DFT results

[transition-state theory on rev-vdW-DF2//r2SCAN+rVV10] amorphous SiO2 with 4.1 OH per nm², reaction O-H* + AlEt3 → O-AlEt2* + C2H6 (AlEt3 = triethylaluminium), 1.45 nm² cell, gas at 10 Pa (remark: this method missed its lab check on sticking probabilities; one patch of a glass that a learned potential made; the slab has a lower form): Arrhenius E_a of the reaction from the adsorbed state at 250 °C = 0.08 eV, lg(k/s⁻¹) for the reaction starting from the adsorbed state, 250 °C = 12.6, log10 of the reverse rate constant in s⁻¹ at 250 °C = -5.9, log10 of the fraction of impinging molecules that react at 250 °C = 0.0